compound; space group; case; method; remark; result
rhombohedral BaNb3O6; #160; Ta substitutional on Nb, 1 of 9 replaced; r²SCAN; -; density of electronic states g(E) within roughly 0.4 eV on either side of the Fermi level 0.362 states/eV per atom
monoclinic Sn2Cd2SSe3; #6; -; LDA+SOC; -; density of electronic states g(E) within roughly 0.4 eV on either side of the Fermi level 0.150 states/eV per atom
C15 TiCo2; #227; Sc substitutional on Ti, 12.5% Sc-doped; LDA; -; density of electronic states g(E) within roughly 0.4 eV on either side of the Fermi level 1.309 states/eV per atom
Co3PdSi4; R3; neutral Co-on-Pd antisite, 32-atom cell; LDA; -; density of electronic states g(E) within roughly 0.4 eV on either side of the Fermi level 0.334 states/eV per atom
rhombohedral BaSr4; #166; neutral vacant Sr site (next to 3 Ba and 9 Sr), 35 atoms/cell; GGA-PBEsol; -; density of electronic states g(E) within roughly 0.4 eV on either side of the Fermi level 1.436 states/eV per atom
cubic PtCuNi; #216; neutral vacant Cu site, 24 atoms/cell; GGA-PBEsol; doubtful; "density of electronic states g(E) within roughly 0.4 eV on either side of the Fermi level 1.375 states/eV per atom; spin polarization around the Fermi energy -51.00 %"
ZrTaC2; R-3m; neutral Zr-on-Ta antisite, 28-atom cell; r²SCAN; -; density of electronic states g(E) within roughly 0.4 eV on either side of the Fermi level 0.253 states/eV per atom
trigonal TiTaNb2N4; #156; Bi substitutional on Ta, 1 of 4 replaced; r²SCAN; -; density of electronic states g(E) within roughly 0.4 eV on either side of the Fermi level 0.306 states/eV per atom
orthorhombic ThPt2Si2; #71; Fe substitutional on Pt, 25% Fe doping, -1.2% biaxial strain in the (100) plane; LDA; -; "density of electronic states g(E) within roughly 0.4 eV on either side of the Fermi level 0.644 states/eV per atom; spin polarization around the Fermi energy 6.76 %; total spin moment per cell 1.16 μB; largest single-site spin moment (m_max) 1.072 μB"
ullmannite-type PdSbS; -; Sn substitutional on Sb, 1 of 8 replaced; r²SCAN; -; density of electronic states g(E) within roughly 0.4 eV on either side of the Fermi level 0.374 states/eV per atom
tetragonal Pt2Si; -; -; LDA; -; density of electronic states g(E) within roughly 0.4 eV on either side of the Fermi level 0.269 states/eV per atom
fluorite-type NiSi2; -; -; optB88-vdW; -; density of electronic states g(E) within roughly 0.4 eV on either side of the Fermi level 0.280 states/eV per atom
rhombohedral Hf3Ti2N5; #166; neutral vacant Hf site (site 2 of 2), 40 atoms/cell; GGA-PBE; -; density of electronic states g(E) within roughly 0.4 eV on either side of the Fermi level 0.349 states/eV per atom
A15 Nb3Ge; -; -; r²SCAN; doubtful; density of electronic states g(E) within roughly 0.4 eV on either side of the Fermi level 0.969 states/eV per atom
trigonal ZrPtS2Se2; #156; neutral Se antisite on the Pt site, 24 atoms/cell; LDA; -; density of electronic states g(E) within roughly 0.4 eV on either side of the Fermi level 0.169 states/eV per atom
AgCuIn4; I422; Cd substituting for Ag, 1 in 4; rSCAN; -; density of electronic states g(E) within roughly 0.4 eV on either side of the Fermi level 0.343 states/eV per atom
orthorhombic Al3GaN2As2; #42; -; revPBE+D3(BJ); -; "density of electronic states g(E) within roughly 0.4 eV on either side of the Fermi level 0.147 states/eV per atom; mixing enthalpy with respect to P-4m2 Ga2NAs and P-4m2 Al2NAs -4.709 meV/atom"
trigonal SnCd2Se2Te; #156; -; GGA-PBEsol; -; density of electronic states g(E) within roughly 0.4 eV on either side of the Fermi level 0.140 states/eV per atom
monoclinic WMoTe4; #11; P substitutional on Te (site 4 of 4), 6.25% P-doped; r2SCAN+D3(BJ); -; density of electronic states g(E) within roughly 0.4 eV on either side of the Fermi level 0.281 states/eV per atom
hexagonal HfZrN2; #187; Se substitutional on N, 5.56% Se-doped; LDA; -; density of electronic states g(E) within roughly 0.4 eV on either side of the Fermi level 0.258 states/eV per atom
monoclinic W3GeSi5; #8; -; GGA-PBEsol; -; density of electronic states g(E) within roughly 0.4 eV on either side of the Fermi level 0.148 states/eV per atom
monoclinic In2Ga4PSb5; #6; Hg substitutional on In (next to 4 Sb), 1 of 4 replaced; r²SCAN; -; density of electronic states g(E) within roughly 0.4 eV on either side of the Fermi level 0.141 states/eV per atom
NiTi2; Fm-3m; -; SCAN; -; density of electronic states g(E) within roughly 0.4 eV on either side of the Fermi level 1.455 states/eV per atom
tetragonal Zn2CdSb2P4; #111; -; r²SCAN; -; "density of electronic states g(E) within roughly 0.4 eV on either side of the Fermi level 0.198 states/eV per atom; polycrystalline shear modulus in the Voigt-Reuss-Hill approximation 8.06 GPa; Young's modulus (Voigt–Reuss–Hill average) 23.12 GPa; frequency of the highest optical mode at Γ in the computed cell 293.2 cm⁻¹"